DFT results

| compound | space group | system | theory | remark | result |
|---|---|---|---|---|---|
| Ga7AlSb8 | F-43m | Si on Al's site, in the growth that favours it most | r2SCAN+rVV10 with HSE06 band edges | - | formation energy with Fermi level at valence band top (charge +1) 0.27 eV; formation energy with Fermi level at valence band top (charge 0) 1.19 eV; formation energy with Fermi level at valence band top (charge -1) 2.59 eV |
| Pt$_3$Ge$_{0.25}$Ga$_{0.75}$ | I4/mcm, tetragonal | random solid solution | DFT (r2SCAN) | - | mean nearest neighbour distances (Pt–Ge) 2.78 Å; mean nearest neighbour distances (Pt–Ga) 2.78 Å |
| rock-salt lead monotelluride | - | nitrogen-on-tellurium substitution (NTe) | hybrid DFT (HSE06) | - | transition level above valence band (0/-1) 0.00 eV; transition level below conduction band (0/-1) 1.15 eV |
| Cd4ZnSe5 | R3m | Se on Zn's site | r2SCAN+rVV10 with HSE06 band edges | - | unpaired electrons (charge +1) 1; unpaired electrons (charge 0) 0.00; unpaired electrons (charge -1) 1 |
| MnP-type tungsten monophosphide(100) | Pnma, orthorhombic | P-terminated, with W beneath | DFT (r2SCAN) | - | tensile surface stress averaged over directions 1.5 N/m |
| Zr$_3$ON(10$\bar{1}$0) | R$\bar{3}$, rhombohedral | Zr$_3$ON-terminated, with Zr$_3$ON beneath | DFT (r2SCAN) | - | outer atoms move out from slab middle (Zr) -0.10 Å; outer atoms move out from slab middle (N) -0.12 Å; outer atoms move out from slab middle (O) -0.11 Å |
| β-gallium sesquioxide | - | gallium vacancy (V$_{Ga}$) diffusion, charge state -3 | DFT (r2SCAN) | r2SCAN's structures in the smaller cell weren't those of the larger; not checked against measurements | migration barrier (one hop, over the shortest distance, 3.04 Å) 0.96 eV |
| VTe$_4$ | P4/mcc, tetragonal | - | r2SCAN+rVV10 | - | energy above hull 86 meV/atom; cohesive energy 3.23 eV/atom; density 6.35 g/cm³; formation energy with spin-orbit coupling -0.237 eV/atom |
| AlCd$_2$AgS$_4$ | I$\bar{4}$2m, tetragonal | nitrogen-on-sulfur substitution (NS) | r2SCAN with HSE06 band edges | - | emission width at 300 K (electron capture at charge 0) 0.27 eV |
| C | Fd-3m | Al on C's site next to Ge on C's site | hybrid DFT (HSE06) | - | net spin moment (charge +1) 0 μB; net spin moment (charge 0) 1 μB; net spin moment (charge -1) 0 μB |
| AgCaSb | Pnma, orthorhombic | oxygen-on-antimony substitution (OSb), at the defect's most favorable μ limit | r2SCAN with HSE06 band edges | - | formation energy with Fermi level at valence band top (charge +1) 3.14 eV; formation energy with Fermi level at valence band top (charge 0) 2.94 eV; formation energy with Fermi level at valence band top (charge -1) 2.95 eV |
| IrSr$_2$C | Immm, orthorhombic | - | r2SCAN+rVV10 | - | states at Fermi level with spin-orbit coupling 0.54 per eV per atom |
| RuPS | P2$_1$/c, monoclinic | arsenic-on-sulfur substitution (AsS) | r2SCAN with HSE06 band edges | - | transition level above valence band (+1/-1) 0.46 eV; transition level below conduction band (+1/-1) 0.78 eV |
| α-quartz germanium(IV) oxide | - | vacancy–phosphorus complex (VO–PGe) | hybrid DFT (HSE06) | P_Ge–v_O(+3) has rearranged away from the named sites; P_Ge–v_O(+3) may not be converged | binding energy (positive if they attract) (P_Ge(+1) + v_O(+2) → P_Ge–v_O(+3)) -0.97 eV |
| 4H-ZnS | P63mc | interstitial S | hybrid DFT (HSE06) | - | transition level above valence band (+2/+1) 0.23 eV; transition level below conduction band (+2/+1) 3.17 eV; transition level above valence band (+1/0) 0.61 eV; transition level below conduction band (+1/0) 2.79 eV; transition level above valence band (0/-2) 3.14 eV; transition level below conduction band (0/-2) 0.26 eV |
| CdHg$_2$MgTe$_4$(110) | I$\bar{4}$2m, tetragonal | MgCdTe$_2$-terminated, with Hg$_2$Te$_2$ beneath, from the bulk band edges | r2SCAN+rVV10 | - | electron affinity 4.61 eV |
| TaInSr$_2$O$_6$ | C2/m, monoclinic | lithium-on-strontium substitution (LiSr), at the defect's most favorable μ limit | r2SCAN with HSE06 band edges | - | formation energy with Fermi level at valence band top (charge +2) 1.20 eV; formation energy with Fermi level at valence band top (charge 0) 2.31 eV; formation energy with Fermi level at valence band top (charge -1) 3.36 eV |
| lanthanum copper oxytelluride(001) | P4/nmm, tetragonal | terminated by half a plane of Cu, with Te beneath | DFT (r2SCAN) | - | theoretical gap at face 0.95 eV |
| Al$_2$Pd$_3$Mg(100) | P4/mmm, tetragonal | MgAl$_2$-terminated, with 3 Pd beneath | DFT (r2SCAN) | - | work function 3.55 eV |
| TeSO$_4$ | Ima2, orthorhombic | vacancy on the oxygen sublattice (VO), Wyckoff site 8c, atomic coordinates 0.07, 0.64, 0.5 | r2SCAN with HSE06 band edges | By its imaginary polar vibration the perfect crystal would distort at 0 K, and these numbers are for the undistorted form | unpaired electrons (charge +2) 0.00; unpaired electrons (charge +1) 1; unpaired electrons (charge 0) 0.00; unpaired electrons (charge -1) 1; unpaired electrons (charge -2) 0.00 |
| CuAl2-type dimanganese boride | - | boron–manganese anti-site defect pair, charge: 0 | DFT (r2SCAN) | ends as another defect, in which an exchanged atom lies far from the site that it was given | energy to exchange two nearby atoms 3.34 eV |
| gallium mononitride | - | beryllium–lithium complex (Be$_{i}$–Li$_{Ga}$) | hybrid DFT (HSE06) | Li_Ga–Be_i can rearrange into a lower defect; shallow levels aren't counted | highest stable charge 1 e |
| PtCu$_2$Y$_2$Ba$_3$O$_{10}$(001) | C2/m, monoclinic | terminated by half a plane of O, with O beneath, from the bulk band edges | hybrid DFT (HSE06) | - | electron affinity 2.65 eV |
| CuAl2-type iron digermanide(110) | - | Ge-terminated, with 2 Fe beneath | DFT (r2SCAN) | - | work function 4.66 eV |